MnAu7In2Sb2 (I4/mmm) / WC (remark: not the ground state) / density of states within about 0.4 eV of the Fermi energy 0.441 states/eV per atom / electron spin polarization in an energy window around E_F -10.19 % / maximum local spin moment 4.327 Bohr magnetons
BaScB2O6 (R-3), Sc(Ba)[0] center, 40-atom simulation cell / r2SCAN / density of states within about 0.4 eV of the Fermi energy 0.505 states/eV per atom
La2PTe (R3m) / HSE06 / density of states within about 0.4 eV of the Fermi energy 0.450 states/eV per atom
Ba2Pd4Zn3Ga (P-4m2) / HSE06 / density of states within about 0.4 eV of the Fermi energy 0.370 states/eV per atom
Ti2Au (I4/mmm), neutral Ti vacancy, 27-atom cell / r2SCAN+SOC / density of states within about 0.4 eV of the Fermi energy 0.789 states/eV per atom
Ag12InSn3 (P4/mmm), neutral Sn vacancy (site 2 of 2), 32-atom cell / LDA (remark: doubtful) / density of states within about 0.4 eV of the Fermi energy 0.322 states/eV per atom
Fe13Si2 (C2/m) / HSE06 / density of states within about 0.4 eV of the Fermi energy 0.320 states/eV per atom / electron spin polarization in an energy window around E_F -25.46 % / maximum local spin moment 2.918 Bohr magnetons
Pt4Cu3Al3 (P1) / r2SCAN / density of states within about 0.4 eV of the Fermi energy 0.379 states/eV per atom
CuAl5 (P-6m2), neutral Cu-on-Al antisite (site 2 of 3), 24-atom cell / GAM / density of states within about 0.4 eV of the Fermi energy 0.379 states/eV per atom
2H-niobium diselenide (P63/mmc), Te(Se) center, 1/16 substitution / r2SCAN+D3(BJ) (remark: doubtful: the cells may differ in a second way, such as a distortion that only some of them made, so their differences needn't come from the stated change) / density of states within about 0.4 eV of the Fermi energy 0.645 states/eV per atom
Ba2Pt6SnGe (C2/m), neutral Ge interstitial, 30-atom cell / r2SCAN / density of states within about 0.4 eV of the Fermi energy 0.379 states/eV per atom
Sc2Co3Ga (R-3m) / HSE06 (remark: doubtful: a missing or small moment may come from starting with too little spin, or none) / density of states within about 0.4 eV of the Fermi energy 0.710 states/eV per atom
MnAl12 (Im-3), Co(Al) center, Co doping level: 8.33% / PBEsol / density of states within about 0.4 eV of the Fermi energy 0.499 states/eV per atom
Ru2Rh (P3m1), Pd substituting for Rh (site 4 of 4), 25% Pd / r2SCAN-L / density of states within about 0.4 eV of the Fermi energy 1.072 states/eV per atom
RuCu3Zn4 (P4/mmm) / SOGGA / density of states within about 0.4 eV of the Fermi energy 0.377 states/eV per atom
Nb7WCo16 (P-43m) / HSE06 / density of states within about 0.4 eV of the Fermi energy 0.860 states/eV per atom
TiPt2Cu (I4/mmm) / TM / density of states within about 0.4 eV of the Fermi energy 0.414 states/eV per atom
Sr5Ga9 (C2/m) / r2SCAN / density of states within about 0.4 eV of the Fermi energy 0.338 states/eV per atom
La2Ir3CuP4 (C222), Mn(Ir) center (4-fold site), 1/9 substitution / BEEF-vdW / density of states within about 0.4 eV of the Fermi energy 0.403 states/eV per atom / electron spin polarization in an energy window around E_F -7.11 % / total spin moment per cell 3.83 Bohr magnetons / maximum local spin moment 3.419 Bohr magnetons
CrB-type yttrium monosilicide, Hf(Y) center, 1/16 substitution / HSE06 / density of states within about 0.4 eV of the Fermi energy 0.400 states/eV per atom
GeBiTe3 (P21/m) / r2SCAN / density of states within about 0.4 eV of the Fermi energy 0.480 states/eV per atom
SrNiSn2Ge (I4mm), V(Sr)[0] center, 25-atom simulation cell / HSE03 / density of states within about 0.4 eV of the Fermi energy 0.344 states/eV per atom
ZrRuAl (P31m), Cd(Al) center, 1/9 substitution / optB88-vdW / density of states within about 0.4 eV of the Fermi energy 0.704 states/eV per atom
Ta2PdS6 (C2/m), Te(S) center (site 2 of 3), 1/18 substitution / r2SCAN+D3(BJ) / density of states within about 0.4 eV of the Fermi energy 0.103 states/eV per atom